Computed values

We ran PET-MAD-S 1.6 (machine-learned potential) on Os4Hg3Si3 (space group C2/m, monoclinic) and found that its lowest optical phonon frequency at Γ (imaginary shown as negative) is 30.44 1/cm.
When a sheet of SnSSe is calculated with PBE, the lowest optical phonon frequency at Γ (imaginary shown as negative) is 128.2 1/cm.
We ran SevenNet-l3i5 (machine-learned potential) on InGa4AlAs6 (space group P3m1) and found that its lowest optical phonon frequency at Γ (imaginary shown as negative) is 33.36 1/cm.
When LiAu2 (space group P6/mmm) is calculated with PET-OMat-S (machine-learned potential), the lowest optical phonon frequency at Γ (imaginary shown as negative) is -30.85 1/cm.
When PbGeC2 (space group P-4m2, tetragonal) (uniaxially strained by +2% along [110], zero transverse strain) is calculated with PBE+D3, the lowest optical phonon frequency at Γ (imaginary shown as negative) is 139.1 1/cm.
When In2O2ClBr (space group Pmm2) (+1.5% shear strain between [100] and [001]) is calculated with PBE+D3(BJ), the lowest optical phonon frequency at Γ (imaginary shown as negative) is 51.97 1/cm and the relative permittivity ε_r (electronic contribution, averaged over directions) is 3.947.
We ran PBE on a sheet of MoS2 (-0.8% biaxial strain in its plane) and found that its lowest optical phonon frequency at Γ (imaginary shown as negative) is 280.3 1/cm.
When K2SiF6 (potassium hexafluorosilicate) (space group Fm-3m, cubic) ((111)-plane biaxial strain: +1%) is calculated with LDA, the lowest optical phonon frequency at Γ (imaginary shown as negative) is 67.49 1/cm, the relative permittivity ε_r (electronic contribution, averaged over directions) is 2.012, the n_avg (long-wavelength limit, mean over directions) is 1.418 and the birefringence Δn (n_e − n_o) is 0.000. Experiment gives unstrained K2SiF6 (hieratite, Fm-3m) a refractive index of 1.34 (at 589 nm).
We ran SevenNet-0 (machine-learned potential) on TaIrO4 (space group Pmn21, orthorhombic) and found that its lowest optical phonon frequency at Γ (imaginary shown as negative) is 53.00 1/cm.
We ran PET-MAD-S 1.6 (machine-learned potential) on CdZnPF (space group P-6m2, hexagonal) and found that its lowest optical phonon frequency at Γ (imaginary shown as negative) is 56.09 1/cm.
We ran LDA on Sn4C3Ge (space group Pmm2) and found that its lowest optical phonon frequency at Γ (imaginary shown as negative) is -41.64 1/cm.
When Al3PAs2 (space group P3m1, trigonal) is calculated with PBE, the lowest optical phonon frequency at Γ (imaginary shown as negative) is 68.43 1/cm, the relative permittivity ε_r (electronic contribution, averaged over directions) is 9.027, the n_avg (long-wavelength limit, mean over directions) is 3.005 and the birefringence Δn (n_e − n_o) is -0.002.
We ran PBE+D4 on chalcopyrite copper indium diselenide (space group I-42d, tetragonal) and found that its lowest optical phonon frequency at Γ (imaginary shown as negative) is 62.14 1/cm.
We ran SevenNet-l3i5 (machine-learned potential) on Li4Mg2PbSn (space group R-3m, rhombohedral) and found that its lowest optical phonon frequency at Γ (imaginary shown as negative) is 41.32 1/cm.
When Ba2Si (dibarium silicide) (space group Fm-3m, cubic) is calculated with r2SCAN+D3(BJ), the lowest optical phonon frequency at Γ (imaginary shown as negative) is 79.22 1/cm.
We ran GFN1-xTB (tight binding) on a sheet of Ge and found that its lowest optical phonon frequency at Γ (imaginary shown as negative) is -85.67 1/cm.
We ran MACE-MPA-0 (machine-learned potential) on InGa3As3Bi (space group Amm2, orthorhombic) and found that its lowest optical phonon frequency at Γ (imaginary shown as negative) is 40.17 1/cm.
When ordered Sn0.125Ge0.125Si0.75 (space group P-42m, tetragonal) is calculated with PBEsol, the lowest optical phonon frequency at Γ (imaginary shown as negative) is 75.80 1/cm.
When L10 AuAg (space group P4/mmm) (+0.5% biaxial strain in the (100) plane) is calculated with EAM (force field), the lowest optical phonon frequency at Γ (imaginary shown as negative) is 95.88 1/cm.
When ordered Ta0.5Nb0.5P (space group Imm2, orthorhombic) is calculated with SevenNet-l3i5+D3(BJ) (machine-learned potential), the lowest optical phonon frequency at Γ (imaginary shown as negative) is 133.3 1/cm.
We ran MACE-MPA-0 (machine-learned potential) on IrNiGeSi (space group Pm, monoclinic) and found that its lowest optical phonon frequency at Γ (imaginary shown as negative) is 89.46 1/cm.
When BC2As (space group Pmm2, orthorhombic) ((100)-plane biaxial strain: +1%) is calculated with PBEsol, the lowest optical phonon frequency at Γ (imaginary shown as negative) is 339.9 1/cm.
When HfSSe (space group C2/m, monoclinic) (+2.4% shear deformation between [010] and [100]) is calculated with PET-OMat-S+D3(BJ) (machine-learned potential), the lowest optical phonon frequency at Γ (imaginary shown as negative) is 54.55 1/cm.
We ran non-SCC DFTB (tight binding) on α-quartz silica ((0001)-plane biaxial strain: -2%) and found that its lowest optical phonon frequency at Γ (imaginary shown as negative) is 120.2 1/cm.